Computed values

Ag2SiS3 (space group Cc, No. 9), [010] axis strained uniaxially by -2% by DFT (r2SCAN) → cell parameter a 6.684 Å, b-axis length 12.09 Å, lattice parameter c 6.486 Å, density ρ 4.457 g/cm3, mean nearest-neighbour distance 2.241 Å, shortest Ag–X distance (X in the first shell) 2.501 Å [experiment: unstrained Ag2SiS3 (monoclinic, P21/c): density = 4.3988 g/cm³ (calculated from X-ray cell)]